Calculated properties

Task: estimate the r²SCAN with half a core hole result for an O atom (neighbours Ga at 1.86 Å (which has 4 O), Zn at 1.99 Å (4 O), In at 2.14 Å (6 O); 2.71 Å from the defect) at an O vacancy (charge 0; the missing O was bonded to 3 In and 1 Zn; nearest metals In at 1.5 Å, In at 2.0 Å, In at 2.4 Å, Zn at 2.5 Å and Zn at 3.1 Å) in glassy InGaZnO4 (smeared by 1 eV, energy axis anchored to the peak position measured for ZnO) (remark: not checked against measurements; a learned potential made the glass).
Answer: oxygen K-edge photoabsorption cross section at peak 1 of 3 1.13 Mb, absolute height of the 2nd of 3 peaks in the oxygen K-edge absorption spectrum 0.81 Mb and σ_abs at the 3rd of 3 O K-edge peaks 0.55 Mb